Simulation summary

| Compound | Space group | Case | Theory | Remark | IP [eV] |
|---|---|---|---|---|---|
| GaAl4Sb5 | R3m | (11-20) surface, 8.7 Å film | hybrid DFT (HSE06) | - | 5.2 |
| Ga6Se5S | - | 2D sheet | HSE06@PBE | doubtful | 6.3 |